Ca2 Ni3 P4 in P-4m2, neutral nickel vacancy (V_Ni) (site 3 of 3), 36-atom supercell, referenced to the pure elements
functional: DFT (LDA)
remark: doubtful: it includes the strain energy of another functional's geometry
formation energy: 1.4 eV

Al1 Cu9 Ni1 Ru1 in P3m1, neutral copper vacancy (V_Cu) (next to 3 Al, 10 Cu and 1 Ru), 36-atom supercell, referenced to the pure elements
functional: MACE-MPA-0 (machine-learned potential)
formation energy: 0.7 eV

Sc6InGa5 in Immm, neutral Sc-on-Ga antisite (site 1 of 3), 24-atom cell, from the pure elements
functional: DFT-PBEsol
formation energy: 1.0 eV

Ba4 Bi2 O1 in P21/m, neutral oxygen vacancy (V_O), 28-atom supercell, referenced to the pure elements
functional: r²SCAN+D3(BJ)
formation energy: 6.2 eV

Fe2 Mn1 Ni5 Pd4 in P4mm, neutral nickel-on-iron antisite defect (Ni_Fe) (next to 4 Ni and 8 Pd), 48-atom supercell, referenced to the pure elements
functional: DFT-r2SCAN
formation energy: 0.7 eV

As8 Au3 Ni1 in R-3, neutral arsenic vacancy (V_As) (next to 1 As, 2 Au and 1 Ni), 24-atom supercell, referenced to the pure elements
functional: r²SCAN+SOC
remark: doubtful: it includes the strain energy of another functional's geometry
formation energy: 1.4 eV

C1 Hf3 N6 Zr4 in P1, neutral hafnium vacancy (V_Hf) (site 1 of 3), 28-atom supercell, referenced to the pure elements
functional: DFT-HSE06
remark: doubtful: it includes the strain energy of another functional's geometry
formation energy: 2.5 eV

Ga1 In1 P1 Sb1 in Pmm2, neutral indium-on-antimony antisite defect (In_Sb) (next to 4 In), 32-atom supercell, referenced to the pure elements
functional: MS1
remark: doubtful: it includes the strain energy of another functional's geometry
formation energy: 0.8 eV

Bi3 In3 Zr10 in P-62m, neutral zirconium-on-bismuth antisite defect (Zr_Bi), 32-atom supercell, referenced to the pure elements
functional: PET-OMat-S (machine-learned potential)
formation energy: 1.3 eV

Ag2 Mg3 Y3 Zn1 in P31m, neutral zinc-on-silver antisite defect (Zn_Ag), 27-atom supercell, referenced to the pure elements
functional: DFT-r2SCAN
formation energy: -0.1 eV

Cd1 O8 Sc4 Zn1 in F-43m, neutral cadmium-on-scandium antisite defect (Cd_Sc), 28-atom supercell, referenced to the pure elements
functional: TM
remark: doubtful: it includes the strain energy of another functional's geometry
formation energy: 7.9 eV

Ga1 Pt12 Y3 in P4/mmm, neutral platinum vacancy (V_Pt) (site 5 of 5), 32-atom supercell, referenced to the pure elements
functional: PET-OMat-S (machine-learned potential)
formation energy: 1.1 eV

Pt2 Rb1 Se3 in R-3m, neutral platinum vacancy (V_Pt) (4-fold site), 24-atom supercell, referenced to the pure elements
functional: AM05
remark: doubtful: it includes the strain energy of another functional's geometry
formation energy: 1.4 eV

Ca2 Ir1 Rh3 in R-3m, neutral rhodium-on-iridium antisite defect (Rh_Ir), 24-atom supercell, referenced to the pure elements
functional: revTPSS
remark: doubtful: it includes the strain energy of another functional's geometry
formation energy: 0.1 eV

Cd1 Cu2 S3 Se1 Sn1 in Cm, neutral selenium vacancy (V_Se), 32-atom supercell, referenced to the pure elements
functional: DFT (LDA)
remark: doubtful: it includes the strain energy of another functional's geometry
formation energy: 1.9 eV

Au1 In1 Pt1 Y1 in F-43m, neutral yttrium-on-platinum antisite defect (Y_Pt), 32-atom supercell, referenced to the pure elements
functional: DFT-r2SCAN
formation energy: 1.7 eV

Ag1 Cu1 F6 K2 in I4/mmm, neutral interstitial copper (Cu_i), 30-atom supercell, referenced to the pure elements
functional: DFT-PBEsol
formation energy: 1.2 eV

Mg1 Rh2 Si1 in Fm-3m, neutral rhodium vacancy (V_Rh), 32-atom supercell, referenced to the pure elements
functional: DFT (LDA)
remark: doubtful: it includes the strain energy of another functional's geometry
formation energy: 1.5 eV

La2 Sc1 Zn1 in P4mm, neutral hydrogen at an interstitial site (H_i), 32-atom supercell, referenced to the pure elements
functional: MACE-MPA-0 (machine-learned potential)
formation energy: -0.9 eV

Al6 Sc2 Zr1 in P6/mmm, neutral aluminum-on-scandium antisite defect (Al_Sc), 54-atom supercell, referenced to the pure elements
functional: PET-OMat-S (machine-learned potential)
formation energy: 1.5 eV

Pt7Cu2 in P-31m, neutral Pt vacancy (next to 6 Cu and 6 Pt), 27-atom cell, Pt-rich
functional: PET-MAD-S 1.6 (machine-learned potential)
formation energy: 0.9 eV

Sn4AsSeS2 in P2/m, neutral As-on-Se antisite, 32-atom cell, from the pure elements
functional: r²SCAN+rVV10
formation energy: 0.8 eV

Ba2 F6 Mg1 in P-3m1, neutral oxygen at an interstitial site (O_i), 27-atom supercell, referenced to the pure elements
functional: DFT (LDA)
remark: doubtful: it includes the strain energy of another functional's geometry
formation energy: 2.5 eV

Mg14MnGa in P-6m2, neutral N interstitial, 48-atom cell, from the pure elements
functional: DFT-PBEsol
formation energy: -1.4 eV